Computed values

compound  symmetry  system  method  remark  result
amorphous Al2O3 with a surface F coverage of 7.2 nm⁻²  -  etch step HCl(g) → Cl (on 1 Al) + H (on 1 O) (HCl splitting its H-Cl bond, starting over Al and O), 1.11 nm² supercell  transition-state theory on RPBE//r2SCAN+rVV10  not checked against measurements; a lower path may exist; a surface atom is also pulled from its site; one patch of a glass that a learned potential made; the surface is metastable, as it has a lower form  log10 of the forward rate per vacant site (s⁻¹) from the gas at a reactant partial pressure of 1 Torr and 250 °C 0.7; log10 of the forward rate per vacant site (s⁻¹) from the gas at a reactant partial pressure of 1 Torr and 600 °C 1.5; base-10 logarithm of the first-order rate constant in s⁻¹ for reaction of the adsorbed reactant at 25 °C 5.6; base-10 logarithm of the first-order rate constant in s⁻¹ for reaction of the adsorbed reactant at 250 °C 8.8
Si_3≡C• defect near the interface of SiO2 on the polar faces of 4H-SiC  -  0.8 Å into the 4H-SiC from interface 2, the C face, (000-1), of 4H-SiC against SiO2, total charge 0, reaction: C-H + H2O → C-OH + H2  r2SCAN+rVV10  one path at one site in one model; not checked against measurements  ΔEIS relative to a lone neutral passivated DB and H2O gas 0.73 eV; transition-state energy ETS referenced to the isolated neutral passivated dangling bond and H2O(g) 4.79 eV; energy of the final configuration relative to an isolated uncharged passivated centre and one H2O molecule in vacuum 2.99 eV
amorphous SiO2 with 4.1 OH per nm²  -  reaction C5H9O2* + H2 → tBuCOOH + H* at a full inhibitor layer of pivalic acid (bound by tBuCOOH + OH* → C5H9O2* + H2O; 2.8 per nm²), 1.45 nm² cell  r2SCAN+rVV10  one patch of a glass that a learned potential made; the slab has a lower form  Bader atomic charge of the Si atom taking part in the reaction, at the transition state 3.30 e
low-density a-InGaZnO4 (ρ = 5.24 g/cm³)  -  Ga atom (bonded to 4 O; 3.69 Å from the defect) at an O vacancy (charge 0; the missing O was bonded to 1 In and 2 Zn; nearest metals In at 1.7 Å, Zn at 1.7 Å, Zn at 2.9 Å, Ga at 3.1 Å and Ga at 3.3 Å)  r2SCAN  not checked against measurements; a learned potential made the glass; with the core hole its sign may differ  initial-state Ga 1s core-level shift (CLS) from the mean Ga binding energy in the defect-free film 0.58 eV; initial-state ΔBE(Ga 1s) vs. the same atom without the defect 0.16 eV
(2×1) dimer reconstruction of silicon (100) bearing one chemisorbed hydrogen atom on each dimer atom  -  reaction Si-H* + AlMe2(OiPr) → Si-Me* + AlHMe(OiPr) (ligand's swap with surface hydrogen), 1.18 nm² surface cell  r2SCAN+rVV10  its k-points omit Γ, so the gap may be too wide  highest occupied level of the slab relative to the vacuum level before the reaction -5.25 eV; vacuum-aligned lowest empty level of the slab before the surface reaction -3.56 eV; vacuum-aligned highest occupied eigenvalue of the slab in the final state without any gas-phase product -5.09 eV
gaseous Si(GeH3)F3  -  name: trifluoro(germyl)silane  ωB97M-V without VV10//ωB97X-D3(BJ)  not checked against measurements  isotropic static electronic polarizability 8.39 Å^3
gaseous HfBr(NMe2)3⁻  -  doublet, anion of: bromotris(dimethylamido)hafnium  ωB97X-D3(BJ)  the ion is at best metastable  lowest Hirshfeld spin population of any NMe2 ligand 0.05; maximum spin population on an individual dimethylamide ligand from Hirshfeld analysis 0.07
interstitial O at the Σ7 (321)[-111] symmetric tilt grain boundary in CsCl-type NiAl  -  one solute per 0.92 nm² of boundary area  r2SCAN  not checked against measurements  effect of solute on work of separation, per solute atom, Rice-Wang (positive = cohesion-enhancing, negative = embrittling), without solute rearrangement to other surface sites -0.90 eV; segregation-induced change in ideal work of fracture per unit area, solute staying at its as-cleaved site -0.16 J m⁻²; ΔE_seg,FS of an interstitial solute from bulk NiAl, no solute repositioning after cleavage (negative if bound) -2.45 eV
In-Ga-Zn oxide (amorphous, 1:2:1 metal atomic ratio)  -  O atom (bonded to 3 In and 1 Zn; 3.26 Å from the defect) at an O vacancy (charge 0; the missing O was bonded to 1 In, 2 Ga and 1 Zn; nearest metals Ga at 1.6 Å, In at 1.7 Å, Ga at 2.5 Å, Zn at 2.6 Å and In at 3.8 Å)  r2SCAN  such values missed their lab check; a learned potential made the glass  oxygen-17 quadrupolar coupling C_Q -3.41 MHz; η (EFG) 0.11
monoclinic HfO2  P21/c  interstitial Ru, charge +2, spin 1, about Ci symmetry, nucleus: Ru with 4 O at 2.00 Å and 2 Hf at 2.56 to 2.57 Å, part of the defect and with the most spin  PBEsol on HSE06 geometries  transition-metal guests' couplings missed their lab check; the ground state is unsure; the orbital term is left out, and may be large  isotropic HFCC of ¹⁰¹Ru -69.0 MHz; ¹⁰¹Ru anisotropic hyperfine constant b (A∥ = a + 2b) 16.4 MHz
electron-impact ion-pair formation from gas-phase MoCl2(OH) yielding MoCl2⁺ and OH⁻  -  -  ωB97M-V//ωB97X-D3(BJ)  not checked against measurements  thermochemical onset at 0 K 11.24 eV
vacant O site near the interface of (001)-oriented monoclinic HfO2 on amorphous SiO2  -  0.8 Å into the monoclinic HfO2 layer from interface 2, 2-fold coordinated by Hf  HSE06  one site in one model; this method missed its lab check  isotropic 177Hf hyperfine parameter at the most spin-polarized atom in charge state -1 68.1 MHz
w-CoO(0001) with a bridging OH density of 5.7 × 10¹⁴ cm⁻² (Co native oxide model)  -  reaction O-H* + Hf(NMe2)4 → O-Hf(NMe2)3* + HNMe2 (Hf(NMe2)4 = tetrakis(dimethylamido)hafnium) at a full inhibitor layer of aniline (bound by aniline + OH* → C6H6N* + H2O; 3.6 per nm²), 1.40 nm² surface unit cell  HSE06-D3(BJ)//r2SCAN+rVV10  not checked against measurements; a product has no bond to the surface, and might desorb; a surface atom is drawn up, over an unknown barrier  reaction energy before product desorption, relative to the separated reactants -0.28 eV; energy of the separated products relative to the separated reactants -0.01 eV
Al2Ti  Cmmm  jump of one host Al atom into a neighboring Al vacancy, 2.8 Å jump with fractional vector 0.5, 0, 0.5, from the 2b Al site to the 2d Al site, with the a axis shorter than b  LAK + a wind-force scattering model  the same calculation in r2SCAN missed its lab check; the scattering model may not suit this case; its sign is often wrong in transition metals  K (= Z*w·ρ, j ∥ jump direction, negative along the electron flow) -117 μΩ·cm
aluminium nitride  -  N_Al, charge -2, spin 1, about Cs symmetry, nucleus: Al with 4 N at 1.86 to 1.93 Å, 2.41 Å from the atom with the most spin, mean of 2 alike  PBEsol on HSE06 geometries  -  ²⁷Al quadrupolar coupling constant 8.54 MHz; net spin within the atom's Voronoi cell 0.037 electrons
β-gallium sesquioxide  C2/m, #12  (H_i–Fe_Ga) defect complex, charge +1, at a 6-fold site of Ga, Cs symmetry, local vibrational mode: the 2nd highest of 3, a bend or wag of H across its bond to O  RPBE at r2SCAN's lattice  -  harmonic vibrational frequency 1367 cm⁻¹
Al0.75Sc0.25N (wurtzite), La content 16.7% of cation sites  -  zero pressure, single Al28Sc12La8N48 SQS realization, lowest switching path found with all atoms free to move independently, 48 f.u.  r2SCAN+rVV10  -  average volume per cation in the transition-state structure 26.12 Å^3; c/a at the transition state 1.582; theoretical bandgap energy (at the transition state) 2.40 eV
saddle point for the gas-phase Hf(CH3O)4 + H → Hf(CH3O)3(HCHO) + H2 abstraction reaction  -  along the doublet reaction coordinate  ωB97X-D3(BJ)  -  imaginary frequency magnitude 1330 cm⁻¹; net charge of the first reactant fragment from Hirshfeld population analysis 0.05 e; net spin population on the first reactant fragment 0.54
clean (0001) surface of ruthenium  -  reaction Hf(NMe2)4 → Hf(NMe2)3* + NMe2* (Hf(NMe2)4 = tetrakis(dimethylamido)hafnium) at a full inhibitor layer of C6H6 (bound by C6H6 → C6H6*; 2.5 per nm²), supercell area 1.57 nm², p_gas = 10 Pa  transition-state theory on r2SCAN+rVV10  not checked against measurements; from a constrained structure, not a true saddle; includes a rearrangement of the surface; the inhibitors move aside, over an unknown barrier; with estimated vibrations  log10 of the prefactor of the reaction from the adsorbed state in s⁻¹ at 250 °C 8.6; log10 of the first-order rate constant for reaction of the adsorbed species, in s⁻¹, at 250 °C -7.0
β-trisilicon tetranitride  P6_3/m, #176  Pt_Si, charge -3, spin 1/2, about C1 symmetry, nucleus: Pt with 4 N at 2.00 to 2.28 Å and 1 Si at 2.30 Å, part of the defect and with the most spin  HSE06  transition-metal guests' couplings missed their lab check; much of the isotropic part may be the PAW potential's error; the orbital term is left out, and may be large  A_iso(¹⁹⁵Pt) 2138 MHz
tetragonal barium metatitanate  -  W_Ti  HSE06  the perfect host is probably unstable at 0 K; spin-orbit coupling matters here, and is left out; less sure for a partly filled d or f shell; the host's gap is unsure  (2+/+) level relative to the valence band maximum 2.97 eV; (2+/+) level's depth below the conduction band minimum 0.40 eV
K at the Σ7 symmetric tilt GB with (321) boundary plane and [-111] rotation axis in fcc Au  -  one solute per 0.95 nm² of boundary area  r2SCAN  not checked against measurements  surface segregation energy from a substitutional site in bulk Au, solute at its most stable site on either fracture surface (negative if bound) -2.82 eV
electron-induced heterolytic cleavage CFClBr2 → CFClBr⁺ + Br⁻ in the gas phase  -  -  ωB97M-V//ωB97X-D3(BJ)  not checked against measurements  thermochemical onset at 0 K 7.26 eV
lone Ru adatom on the Co-alloyed Mo(110) surface, with Co in 25% of top-layer sites  -  -  PBEsol  not checked against measurements; the added element's arrangement is assumed  lowest-barrier direction's hop activation energy 0.895 eV; adatom–substrate atom exchange barrier 0.730 eV
gallium monoarsenide  -  B_As  r2SCAN  -  Bader charge on B for defect charge state q = -2 -0.71 e
aqueous half-reaction [Sn(C2O4)(OH)4]²⁻ + 2 H⁺ + 2 e⁻ ⇌ [Sn(C2O4)(OH)2]²⁻ + 2 H2O  -  ligand, in any protonation state: oxalate  ωB97M-V/SMD//B3LYP-D4 with no outer waters  this method missed its lab check; the method's mean absolute error on like measurements is 0.49 V  standard reduction potential vs. SHE 0.03 V
bond scission in a free GeCl3(OH) molecule to form GeCl3 and OH  -  -  CCSD(T)//ωB97X-D3(BJ)  not checked against measurements  dissociation energy at 0 K 4.28 eV
aqueous conversion of [Zn(P2O7)(H2O)4]²⁻ (octahedral, singlet, ligand bound by 2 phosphoryl O) to [Zn(P2O7)(H2O)3]²⁻ (trigonal bipyramidal, singlet, ligand bound by 2 phosphoryl O)  -  balanced by liquid water; ligand, in any protonation state: pyrophosphate  PBE0-D3(BJ)/SMD//B3LYP-D4 with no outer waters  not checked against measurements  standard-state Gibbs free energy change (25 °C) 0.7 kJ mol⁻¹
(Al + F)-doped rutile TiO2 (8-f.u. cell, 1 Ti replaced with Al, 1 O replaced with F)  -  most stable candidate in the search, -2% biaxially strained (001) layer with Cm symmetry, rutile prototype axes with b ≥ a  PBEsol on r2SCAN+rVV10 geometries  not checked against measurements  mean Born dynamical charge of aluminum in the a direction 3.62 e; average Z*bb(Al) 3.62 e; mean Born effective charge Z*cc of Al 3.83 e; mean Born dynamical charge of titanium in the a direction 5.98 e; average Z*bb(Ti) 5.98 e; mean Born effective charge Z*cc of Ti 6.88 e
In-Ga-Zn oxide (amorphous, 5:1:3 metal atomic ratio)  -  O atom (neighbours Ga at 1.86 Å (which has 4 O), Zn at 1.90 Å (4 O), Zn at 1.94 Å (4 O)), melt-quench model no. 2, without defects, 1 eV smearing, energy calibration from the experimental ZnO peak position  LAK with a full core hole on r2SCAN geometries  not checked against measurements; a learned potential made the glass  O K-edge absorption intensity at the top of peak 1 of 3 (as a cross section) 0.99 Mb; O K-edge XAS intensity at the top of peak 2 of 3 (as a cross section) 0.97 Mb; peak absorption cross section σ_peak at the oxygen K edge (3rd peak out of 3) 0.41 Mb
the reaction Ta(CH3)3Cl2* + AlCl3* → Ta(CH3)3Cl* + AlCl4* on Al-terminated Al3Ta(110)  -  -  harmonic transition-state theory on optB88-vdW//rev-vdW-DF2  the same calculation in rev-vdW-DF2 missed its lab check on barriers; an adsorbed state has a lower form, perhaps behind a barrier; the barrier may be too low, as DFT didn't follow the whole path  log₁₀(k1/s⁻¹), forward step, per site with θ = 1 for each adsorbed reactant, T = 200 °C 6.3; log₁₀(k1/s⁻¹), forward step, per site with θ = 1 for each adsorbed reactant, T = 300 °C 7.1; log₁₀(k1/s⁻¹), forward step, per site with θ = 1 for each adsorbed reactant, T = 400 °C 7.7
aqueous conversion of [Sc(OH)2(H2O)4]⁺ (octahedral, singlet) to [Sc(OH)2(H2O)5]⁺ (pentagonal bipyramidal, singlet)  -  balancing H2O in the liquid state  LC-ωPBE-D3(BJ)/SMD//B3LYP-D4 with no outer waters  not checked against measurements; a structure keeps a stray imaginary mode  standard-state Gibbs free energy change (25 °C) 29.2 kJ mol⁻¹